Simulation summary

Calculations on the F<sub>O</sub>-Ti<sub>Ga</sub> associate in beta-Ga<sub>2</sub>O<sub>3</sub> (C2/m, No. 12) (charge +1, spin 1/2, on the O site with 3 Ga at a mean 1.91 Å and the Ga site with 6 O at a mean 2.00 Å, about C1 symmetry, nucleus: Ga with 4 O at 1.83 to 1.86 Å, 3.34 Å from the atom with the most spin) with r2SCAN on HSE06 geometries (remark: rough, as it's sensitive to the k-mesh; the isotropic part lacks core polarization; in a test radical the isotropic part was over 25% off the all-electron value) yield a ⁶⁹Ga isotropic hyperfine coupling of 45.5 MHz and a b(⁶⁹Ga) (axial hf term, A∥ = a + 2b) of 1.42 MHz. Calculations on the Be<sub>Ga</sub>-v<sub>Ga</sub> associate in α-GaN (charge -1, spin 3/2, about C1 symmetry, nucleus: Ga with 4 N at 1.93 to 1.97 Å, 1.93 Å from the atom with the most spin) with PBEsol on HSE06 geometries (remark: the isotropic part lacks core polarization) yield a ⁶⁹Ga isotropic hyperfine coupling of -35.2 MHz and a b(⁶⁹Ga) (axial hf term, A∥ = a + 2b) of 1.38 MHz. With PBEsol on HSE06 geometries, we obtain for Ga on As's site next to Ga on As's site in zinc-blende GaAs (F-43m) (charge +1, spin 1/2, about Cs symmetry, nucleus: Ga with 4 As at 2.44 to 2.45 Å, 5.72 Å from the atom with the most spin, mean of 2 alike) (remark: the ground state is unsure; the isotropic part lacks core polarization) a ⁶⁹Ga isotropic hyperfine coupling of 30.5 MHz and a b(⁶⁹Ga) (axial hf term, A∥ = a + 2b) of 6.79 MHz. With DD-PBE0 on HSE06 geometries, we obtain for the v<sub>Ga</sub>-H<sub>i</sub> associate in 3C-GaP (charge -1, spin 1/2, about Cs symmetry, nucleus: Ga with 4 P at 2.34 to 2.39 Å, 5.83 Å from the atom with the most spin, mean of 2 alike) (remark: the isotropic part lacks core polarization) a ⁶⁹Ga isotropic hyperfine coupling of 30.5 MHz and a b(⁶⁹Ga) (axial hf term, A∥ = a + 2b) of 4.70 MHz. With r2SCAN on HSE06 geometries, we obtain for the Sn<sub>Ga</sub>-Zn<sub>Ga</sub> associate in ZnGaInO<sub>4</sub> (P2/m, No. 10) (Ga and Zn ordered in rows, charge +1, spin 1/2, about C1 symmetry, nucleus: Ga with 5 O at 1.85 to 2.15 Å, 1.94 Å from the atom with the most spin) (remark: the isotropic part lacks core polarization; in a test radical the isotropic part was over 25% off the all-electron value) a ⁶⁹Ga isotropic hyperfine coupling of -59.2 MHz and a b(⁶⁹Ga) (axial hf term, A∥ = a + 2b) of -0.97 MHz.